Simulation summary

A C atom (bonded to H and 2 O) of intact adsorbed HCOOH on bare anatase TiO2(101) (coverage 0.86 per nm²) was studied in r2SCAN on r2SCAN+rVV10 geometries, where its Bader effective charge of carbon in the ground state equals 1.69 e.